1. amorphous InGaZnO4, Zn atom (with a share of the trapped electrons; neighbours O at 1.91, 2.04 and 2.12 Å; nearest metal In at 2.48 Å; 2.24 Å from the defect) at interstitial H (charge -1; as a hydroxyl; nearest metals Zn at 2.2 Å, Zn at 2.4 Å, In at 2.8 Å, Ga at 2.9 Å and Zn at 3.1 Å): r2SCAN (remark: such values missed their lab check; a learned potential made the glass; metals trap two of the electrons, and in HSE06 such forms are almost never as stable as charge +1; includes a lasting rearrangement of the glass; the sign means little, as η is near 1) ⁶⁷Zn quadrupole coupling C_Q (eQV_zz/h) 22.9 MHz, quadrupolar asymmetry 1
2. amorphous In-Ga-Zn-O (In:Ga:Zn = 1:3:6), Zn atom (bonded to 4 O; 3.52 Å from the defect) at an O vacancy (charge 0; the missing O was bonded to 2 Ga and 2 Zn; nearest metals Ga at 1.4 Å, Ga at 1.6 Å, Zn at 2.1 Å, Zn at 2.5 Å and Zn at 3.3 Å): r2SCAN (remark: such values missed their lab check; a learned potential made the glass) ⁶⁷Zn quadrupole coupling C_Q (eQV_zz/h) 21.6 MHz, quadrupolar asymmetry 0.82
3. amorphous In-Ga-Zn oxide (In:Ga:Zn = 1:1:4), Zn atom (bonded to 4 O at 1.92 to 1.97 Å), defect-free, quenched sample 2: r2SCAN with semicore states (remark: such values missed their lab check; a learned potential made the glass) ⁶⁷Zn quadrupole coupling C_Q (eQV_zz/h) -15.7 MHz
4. amorphous In-Zn oxide (In:Zn = 1:3), Zn atom (bonded to 4 O; 3.91 Å from the defect) at an O vacancy holding one H (charge -1; as H on metal; the missing O was bonded to 1 In and 3 Zn; nearest metals Zn at 2.0 Å, Zn at 2.1 Å, Zn at 2.4 Å, In at 2.5 Å and Zn at 3.1 Å): HSE06 on r2SCAN geometries (remark: such values missed their lab check; a learned potential made the glass; it may ionize in a larger cell; metals trap two of the electrons, and in HSE06 such forms are almost never as stable as charge +1; includes a lasting rearrangement of the glass) ⁶⁷Zn quadrupole coupling C_Q (eQV_zz/h) -15.8 MHz
5. amorphous InZnO_x (In/Zn = 1/5), Zn atom (bonded to 4 O; 3.55 Å from the defect) at an O vacancy holding one H (charge +1; as H on metal; the missing O was bonded to 3 In; nearest metals In at 2.1 Å, In at 2.2 Å, In at 2.9 Å, In at 3.5 Å and Zn at 3.6 Å): r2SCAN (remark: such values missed their lab check; a learned potential made the glass) ⁶⁷Zn quadrupole coupling C_Q (eQV_zz/h) 24.7 MHz, quadrupolar asymmetry 0.52
6. amorphous In-Ga-Zn-O (In:Ga:Zn = 1:3:2), Zn atom (bonded to 5 O; 3.94 Å from the defect) at an O vacancy holding one H (charge -1; as H on metal; the missing O was bonded to 1 In and 2 Ga; nearest metals Ga at 1.8 Å, Ga at 2.0 Å, Ga at 2.8 Å, In at 3.0 Å and Zn at 3.3 Å): r2SCAN (remark: such values missed their lab check; a learned potential made the glass; metals trap two of the electrons, and in HSE06 such forms are almost never as stable as charge +1; includes a lasting rearrangement of the glass) ⁶⁷Zn quadrupole coupling C_Q (eQV_zz/h) -13.7 MHz, quadrupolar asymmetry 0.47
7. amorphous GaZnO_x (Ga/Zn = 1/1), Zn atom (bonded to 4 O at 1.91 to 2.08 Å), defect-free, quenched sample 1: r2SCAN (remark: such values missed their lab check; a learned potential made the glass) ⁶⁷Zn quadrupole coupling C_Q (eQV_zz/h) -25.2 MHz, quadrupolar asymmetry 0.45
8. amorphous GaZnO_x (Ga/Zn = 1/5), Zn atom (bonded to 4 O at 1.91 to 2.03 Å), defect-free, quenched sample 1: r2SCAN (remark: such values missed their lab check; a learned potential made the glass) ⁶⁷Zn quadrupole coupling C_Q (eQV_zz/h) 13.8 MHz, quadrupolar asymmetry 0.57
9. amorphous In-Ga-Zn-O (In:Ga:Zn = 5:1:6), Zn atom (bonded to 4 O; 3.15 Å from the defect) at an O vacancy (charge +2; the missing O was bonded to 2 In and 2 Zn; nearest metals Zn at 2.3 Å, In at 2.4 Å, Zn at 2.5 Å, In at 2.6 Å and Zn at 3.0 Å): HSE06 on r2SCAN geometries (remark: such values missed their lab check; a learned potential made the glass) ⁶⁷Zn quadrupole coupling C_Q (eQV_zz/h) 29.1 MHz
10. amorphous In-Ga-Zn-O (In:Ga:Zn = 3:1:2), Zn atom (bonded to 4 O; 3.63 Å from the defect) at an O vacancy holding two H (charge +2; as one H on metal and a hydroxyl; the missing O was bonded to 2 In and 1 Ga; nearest metals In at 2.1 Å, In at 2.4 Å, Ga at 2.4 Å, Ga at 3.2 Å and Zn at 3.5 Å): HSE06 on r2SCAN geometries (remark: such values missed their lab check; a learned potential made the glass) ⁶⁷Zn quadrupole coupling C_Q (eQV_zz/h) 25.0 MHz
11. amorphous In-Ga-Zn-O (In:Ga:Zn = 1:1:2), Zn atom (bonded to 4 O; 3.83 Å from the defect) at interstitial H (charge -1; as a hydroxyl; nearest metals Zn at 2.3 Å, In at 2.5 Å, In at 2.8 Å, Zn at 2.8 Å and Ga at 3.1 Å): r2SCAN (remark: such values missed their lab check; a learned potential made the glass; it may ionize in a larger cell; metals trap two of the electrons, and in HSE06 such forms are almost never as stable as charge +1; includes a lasting rearrangement of the glass) ⁶⁷Zn quadrupole coupling C_Q (eQV_zz/h) 22.9 MHz, quadrupolar asymmetry 0.16